First-principles data

## ordered Sc0.8In0.2N (Immm), -1.2% uniaxial strain along [001]
LDA results
m_e*: 0.28 m0